First-principles data

With DFT-PBEsol, we obtain for a vanadium-for-Sn substitution (site 3 of 3) in Bi₂Sn₃As₆ in No. 8 (on 1 of 9 sublattice sites) a lattice constant a of 7.026 Å, a lattice constant b of 4.053 Å, a lattice constant c of 18.67 Å, a mean distance from the doped site to its 6 nearest neighbours of 2.660 Å and a change in volume per atom of -2.312 %.

With DFT-r2SCAN, we obtain for Zn(Ga) in BaMg₂Ag₂Ga₂ in No. 166 (on 1 of 8 sublattice sites) a lattice constant a of 4.575 Å, a lattice constant c of 26.98 Å, a mean distance from the doped site to its 7 nearest neighbours of 2.783 Å and a change in volume per atom of -0.024 %.

With DFT-HSE06, we obtain for KLaSiSe₄ in No. 4 a lattice constant a of 6.886 Å, a lattice constant b of 7.047 Å and a lattice constant c of 9.139 Å.

Calculations on Hg(In) (site 3 of 3) in Au₄In₅Sn₃ in No. 121 (10% Hg doping) with DFT-r2SCAN (remark: doubtful: the k-mesh, or the interpolation on it, may be too coarse) yield a lattice constant a of 6.641 Å, a lattice constant c of 13.15 Å and a change in volume per atom of -0.390 %.